DFT results

Q: What does PW6B95-D3(BJ)//ωB97X-D3(BJ) give for the gas-phase ligand exchange MoF6 + BCl3 → MoClF5 + BCl2F (remark: not checked against measurements)?
A: The enthalpy change of the reaction at 298 K is -37.6 kJ mol⁻¹.

Q: What does PBEsol give for a free-standing (111) slab, 1 nm thick, of cobalt (space group Fm-3m) (5-layer slab at 300 K, current in the [10-1] direction, from site projections within atomic spheres) (remark: a lower magnetic state may have been missed)?
A: The fraction of the ballistic conductance carried by layer 1 from the top is 20.8 %, the fraction of the ballistic conductance carried by layer 2 from the top is 16.5 % and the fraction of the ballistic conductance carried by layer 3 from the top is 25.4 %.

Q: What does r²SCAN + T-matrix give for a Sc<sub>In</sub> center in indium phosphide (neutral charge state) (remark: not checked against measurements)?
A: The resonance frequency for phonon scattering is 2.9 THz.

Q: What does HSE06 ΔSCF on r²SCAN+rVV10 geometries give for a surface N atom (bonded to 2 H and Si, and to Ga of the adsorbate; donating an H bond to N; level with the adsorbate-free surface's top heavy atom) beside the adsorbed product of the step N-H* + GaEt3 → N-GaEt2* + C2H6 on β-Si<sub>3</sub>N<sub>4</sub>(0001) surface with 6.0 NH<sub>2</sub> and 6.0 NH groups per nm² (at a coverage of 0.67/nm²) (remark: its lab check passed, but had no case like this; the product may have lower forms)?
A: The BE(N 1s) relative to E<sub>vac</sub> of the surface prior to adsorption (single-line experimental calibration) is 402.79 eV and the E<sub>B</sub>(N 1s) − E<sub>B</sub>(substrate N 1s) is 2.36 eV.